First-principles data

α-cristobalite SiO2(101) with a single-silanol density of 4.9 nm⁻², band of the torsion of OH bonded to Si (mixed with the torsion of OH bonded to B; one mode per cell) at the reacting site before the step B-O-H* + HfCl4 → B-O-HfCl3* + HCl (earlier: BCl3 binds at O-H and loses Cl as HCl, then H2O replaces the grafted group's Cl with OH, releasing HCl (twice)), computational cell 1.6 nm² in area; PBEsol (remark: not checked against measurements; rough, from few k-points); I_IR per cell (in-plane, x + y) 73 km/mol